Simulation summary

formula & space group & system & functional & remark & result \\
\hline
adlayer of tmeda on Co/Si-terminated CoSi(100) & - & 1.56 nm² cell, tmeda: tetramethylethylenediamine & rev-vdW-DF2 & not checked against measurements; lies above a mixture of thinner and denser layers in rev-vdW-DF2 & E_ads per adsorbate at 1.9 nm⁻² (average, negative = bound) -1.47 eV \\
Al1 As1 & - & Mn(Al) defect & r2SCAN with HSE06 band edges & a further charge may be stable; this method missed its lab check & highest stable charge q 0.00 e; q_min (lowest stable charge state) -1 e \\
Ga1 N1 & - & B(Ga) defect, charge 0, C3v symmetry, local vibrational mode: the highest of 4, 2-fold degenerate & RPBE at r2SCAN's lattice & may lie within the host's longitudinal optical band & harm. freq. 758 cm-1 \\
the gas-phase dissociative ionization e⁻ + GaH2F → GaH2 + F⁺ + 2 e⁻ & - & - & r2SCAN-D4//ωB97X-D3(BJ) & not checked against measurements & minimum energy thermochemically required for the reaction at 0 K 23.15 eV \\
transition state for gas-phase abstraction from HfF4 by atomic hydrogen to give HfF3 and HF & - & on the S = 1/2 spin surface & ωB97X-D3(BJ) & - & modulus of the imaginary frequency ω‡ 549 cm-1; length of the additional Hf-H bond between the two reactants 2.13 Å; MBO of the extra Hf–H bond between the two reactants 0.53; Hirshfeld fragment charge (first reactant) -0.10 e; summed atomic spin populations Σρ_spin of the reactant 1 fragment 0.76 \\
ZnSe & F-43m & inclusion of four hexagonally stacked layers on (111), both faces together & LDA on r2SCAN geometries & - & −eΔφ across the fault, going toward the cation face (φ = electrostatic potential) 0.001 eV \\
substrate-free Hf0.5Zr0.5O2 film with a thickness of 6 cation layers, cut parallel to the (001) plane of the polar Pca21 crystal & - & polar axis: c, cation order: alternating Hf/Zr planes, HCl uptake per face: 1 per 26 Å² cell, face labels: by as-cut polarization & r2SCAN+rVV10 & not checked against measurements; the film left that phase as it relaxed, and what it became depends on the search & mean bond distance to the cations for 2-coordinate OH on the positively polarised face 2.07 Å; mean net charge from Bader analysis of OH with 2 cation neighbours on the polarisation's positive face -0.65 e \\
Ga2O3 in the amorphous phase & - & Ga atom (bonded to 5 O; 2.97 Å from the defect) at interstitial H (charge -1; as H on metal; nearest metals Ga at 1.5 Å, Ga at 2.9 Å, Ga at 2.9 Å, Ga at 3.0 Å and Ga at 3.0 Å) & HSE06 on r2SCAN geometries & such values missed their lab check; a learned potential made the glass; usually not the lowest form at this charge; includes a lasting rearrangement of the glass & C_Q (e²qQ/h) of ⁷¹Ga 17.9 MHz \\
I adsorbed on clean Cu(110), coverage 8.4 nm⁻² & - & removal of one surface atom as CuI(g), simulation cell with a 0.72 nm² cross-section parallel to the surface & r2SCAN+rVV10 & not checked against measurements; a rebuilt layer, which a real surface needn't reach; an upper bound & removal energy at the easiest site found, with any ligands taken from the surface 3.08 eV \\
α-cristobalite SiO2(101) surface with 4.9 single silanol groups per nm² & - & band of the C-H stretch of CH bonded to two C and Hf (8 modes per cell) at the reacting site after the step O-H* + Hf(MeCp)2Me(OMe) → O-Hf(MeCp)2(OMe)* + CH4, cell covering 1.6 square nanometres & r2SCAN+rVV10 & such values missed their lab check in r2SCAN+rVV10; the product may have lower forms & harmonic band position averaged over modes with intensities as weights 3245 cm-1; band position with Morse anharmonic correction 3123 cm-1; harmonic wavenumber after deuteration (H → D) 2405 cm-1 \\
gas-phase reaction e + CHBrI2 → CHI2 + Br⁺ + 2e & - & - & B2GP-PLYP-D3(BJ)//ωB97X-D3(BJ) & this method's mean absolute error is over its lab check's limit & minimum energy thermochemically required for the reaction at 0 K 14.15 eV \\
t-HfO2 (100) slab in vacuum (P42/nmc, 3 cation layers) & - & Miller indices referred to a 3.6 × 3.6 × 5.2 Å cell, clean surface & r2SCAN+rVV10 & not checked against measurements; the film left that phase as it relaxed, and what it became depends on the search & ECN of cation layer 1 from each surface, averaged over the two sides 5.1; ECN of cation layer 2 from each surface, averaged over the two sides 5.8 \\
gaseous OsOCl4⁻ & - & anion of: tetrachlorooxoosmium & ωB97M-V//ωB97X-D3(BJ) & - & multiplicity of the most stable spin state 2 \\
InGaZnO4 in the amorphous phase & - & In atom (with a share of the trapped electrons; neighbours O at 2.20, 2.25, 2.26 and 2.35 Å; nearest metal Zn at 2.76 Å; 1.75 Å from the defect) at an O vacancy (charge 0; the missing O was bonded to 1 In, 1 Ga and 1 Zn; nearest metals In at 1.8 Å, Zn at 1.9 Å, Ga at 2.3 Å, In at 2.9 Å and In at 3.5 Å) & DFT-r2SCAN & such values missed their lab check, which had only other elements; a learned potential made the glass & C_Q(¹¹⁵In) -235 MHz; asymmetry parameter η of the electric field gradient tensor 0.31 \\
amorphous 1:1:2 indium-gallium-zinc oxide & - & O atom (bonded to 1 In, 1 Ga and 2 Zn; 3.06 Å from the defect) at interstitial H (charge -1; as H on metal; nearest metals In at 1.8 Å, In at 2.0 Å, In at 2.9 Å, Zn at 3.0 Å and Zn at 3.0 Å) & DFT-r2SCAN & such values missed their lab check; a learned potential made the glass; usually not the lowest form at this charge; includes a lasting rearrangement of the glass & C_Q(¹⁷O) -2.06 MHz; asymmetry parameter η of the electric field gradient tensor 0.75 \\
dissociation of Mo(HCl)NCl* into MoNCl* and HCl* on Mo/N-terminated β-Mo2N(001) & - & - & RPBE//rev-vdW-DF2 & - & barrier height from the adsorbed reactant to the transition state 0.62 eV \\
amorphous Si3N4 surface with 4.3 NH2 nm⁻² and 4.3 NH nm⁻² & - & HfI4 adsorbed on a full inhibitor layer of acetic acid (bound by AcOH + NH2* → C2H3O2* + NH3; 4.3 per nm²), cell footprint 1.16 nm² & r2SCAN+rVV10 & not checked against measurements; one patch of a glass that a learned potential made; the slab has a lower form & molecular E_ads, negative for exothermic adsorption -1.40 eV \\
atomic oxygen adsorbed on the silicon-terminated (111) surface of NiSi2 & - & O areal density 2.0 nm⁻², minimum-energy site & BEEF-vdW on rescaled rev-vdW-DF2 geometries & the same calculation in rev-vdW-DF2 missed its lab check on pure metals & binding energy of O on the surface with respect to gaseous H2O − H2 (negative when exothermic) 0.05 eV \\
gaseous BiH2(NiPr2) & - & - & PBE0-D3(BJ) & - & shortest Bi-H distance, centre to ligand 1.790 Å; upper end of the range of central Bi to ligand H distances 1.808 Å; central-atom-to-ligand Bi-N distance 2.136 Å; partial charge on the central Bi from IAO population analysis 0.57 e; QTAIM charge on the central Bi 1.07 e \\
substrate-free ZrO2 film with a thickness of 6 cation layers, cut parallel to the (001) plane of the polar Pca21 crystal & - & polar axis c, with 1 × (O²⁻ added on the positive face and O²⁻ taken off on the negative face) per 27 Å² cell, faces named by its polarization as cut & LDA on r2SCAN+rVV10 geometries & not checked against measurements; the film left that phase as it relaxed, and what it became depends on the search & slab energy in excess of the bulk crystal divided by the total area of both surfaces 1.839 J m-2; energy above the bulk monoclinic (P21/c) polymorph 550.8 meV per cation; vacuum level step across the film (positive-polarization side minus negative-polarization side) -0.27 eV \\
Rh2 Si2 Y1 & I4/mmm, no. 139 & r2SCAN-relaxed structure & r2SCAN + Boltzmann transport with a constant mean free path & this method missed its lab check & 295 K Hall concentration (unsigned, from the mean Hall coefficient) 1.64 ×10²² cm⁻³; Hall mobility per nanometre of carrier mean free path (T = 295 K) 2.44 cm²/Vs \\
clean Ru(0001) vs. amorphous SiO2 with 4.1 OH/nm² & - & initial uptake of bis(cyclopentadienyl)ruthenium after the inhibitor bis(dimethylamino)dimethylsilane (100 Pa; a full layer wherever it stays), 10 Pa precursor partial pressure & transition-state theory on rev-vdW-DF2//r2SCAN+rVV10 (no better than guessing on published processes) & this method missed its lab check on sticking probabilities; first steps on ideal surfaces, not a film's selectivity; one patch of a glass that a learned potential made; the slab has a lower form; this approach missed its lab check on selectivity; uptake on Ru(0001) may be too high; uptake on SiO2 may be too high & log10[uptake rate on Ru(0001) / uptake rate on SiO2] at 150 °C 14.1; log10[uptake rate on Ru(0001) / uptake rate on SiO2] at 250 °C 11.2 \\
bare TiN(100) slab & - & reaction Ru(PhEt)(Et-chd) → Ru(PhEt)* + Et-chd* (Ru(PhEt)(Et-chd) = (1-ethyl-1,4-cyclohexadiene)(ethylbenzene)ruthenium) at a full inhibitor layer of trimethoxy(propyl)silane (bound by Si(nPr)(OMe)3 → SiC5H13O2* + CH3O*; 1.7 per nm²), less one molecule per cell,, cell footprint 1.78 nm² & r2SCAN+rVV10 & not checked against measurements & ΔE_rxn (separated reactants → adsorbed products) -1.91 eV \\
dissociation step Al(CH3CH(CH2)CH3)3Cl(ad) → Al(CH3CH(CH2)CH3)3(ad) + Cl(ad) on the Al/Ni-terminated NiAl(110) slab & - & - & harmonic transition-state theory on optB88-vdW//rev-vdW-DF2 & the same calculation in rev-vdW-DF2 missed its lab check on barriers & lg(k_fwd/s⁻¹) at 200 °C 8.8; lg(k_fwd/s⁻¹) at 300 °C 9.6; lg(k_fwd/s⁻¹) at 400 °C 10.2; log10 of the reverse rate coefficient in s⁻¹ per surface site at 300 °C, for unit coverages of the reacting species 9.8 \\
gas-phase formation of TaClF4 and AlCl2F from TaF5 and AlCl3 via ligand exchange & - & - & ωB97X-D3(BJ) & - & reaction entropy change ΔS at 298 K and a pressure of 1 bar 16.4 J/(mol K); zero-point energy difference (products minus reactants) 0.2 kJ mol⁻¹ \\
alpha-Al2O3 & - & N(O)–N(O), charge +2, C1 symmetry, atom: one of the defect's two N, with 1 N and 3 Al as neighbours & DFT-r2SCAN & - & single-atom spring constant k_max along the stiffest direction with all other atoms clamped 48.8 eV/Å²; intermediate principal value of the onsite force-constant tensor Φ_ii (all other atoms clamped) 16.3 eV/Å²; self-force constant along the softest principal axis with the rest of the lattice frozen 12.1 eV/Å² \\
thermal ALD of IrAl on Al/Ir-terminated IrAl(110) from IrCp(CO)2, then Al(CH3)3 & - & doses: 10 Pa for 2 s then 100 Pa for 10 s, with 5 s purges & a mean-field microkinetic model on RPBE//rev-vdW-DF2 (worse than guessing on published processes) & this model missed its lab check; the model has no sink for the precursor's carbon, so any that stays limits growth; no growth of IrAl, with solid C favoured; that may be false, as this functional puts deposition too far uphill; not yet steady & net growth per cycle (GPC) of Al at 400 °C 0.029 atoms/nm²; net growth per cycle (GPC) of Ir at 400 °C 0.00 atoms/nm² \\
amorphous 1:3:6 indium-gallium-zinc oxide & - & O atom (bonded to 1 In and 3 Zn; to 1 In and 2 Zn without the defect; 2.60 Å from the defect) at an O vacancy holding one H (charge -1; as H on metal; the missing O was bonded to 1 Ga and 2 Zn; nearest metals Ga at 1.5 Å, Zn at 1.7 Å, Zn at 1.8 Å, Zn at 2.7 Å and Ga at 3.3 Å) & LAK on r2SCAN geometries & such values missed their lab check; a learned potential made the glass; metals trap two of the electrons, and in HSE06 such forms are almost never as stable as charge +1 & C_Q(¹⁷O) 2.18 MHz \\
the gas-phase protolysis AlH(CH3)2 + CH3OH → Al(CH3O)(CH3)2 + H2 & - & - & transition-state theory with Eckart tunneling on PBE0-D3(BJ)//ωB97X-D3(BJ) & the same calculation in ωB97M-V missed its lab check on rates; overstated, as the saddle lies below the reactants & log10 k_HPL at 100 °C (k in cm³/molecule/s) -9.5; log10 k_HPL at 200 °C (k in cm³/molecule/s) -10.1; log10 k_HPL at 300 °C (k in cm³/molecule/s) -10.7; log10 k_HPL at 400 °C (k in cm³/molecule/s) -11.2 \\
gas-phase dissociation TeMe2 → TeMe + CH3 & - & - & r2SCAN-D4//ωB97X-D3(BJ) & not checked against measurements & 0 K bond dissociation energy 2.02 eV \\
O in-diffusion at Al/Rh-terminated RhAl(110) & - & 10.6 oxygen adatoms per square nanometer (8 per cell), all left on the surface but the most weakly bound, which moves from its best buried site no deeper than 2.15 Å to its best site 2.15 to 4.3 Å deep & rev-vdW-DF2 & not checked against measurements; the layer reconstructs the surface, and other reconstructions may be lower; a whole plane shifted sideways, so it may depend on the slab's size; metastable, as a structure with another adatom moved lies lower & attempt frequency at 300 °C 5e+12 s⁻¹ \\
layered hexagonal (held flat) ZnO & - & clamped to the wurtzite phase's (0001) plane at +3% biaxial strain & r2SCAN+rVV10 & not checked against measurements & energy relative to the wurtzite film 108.8 meV per formula unit \\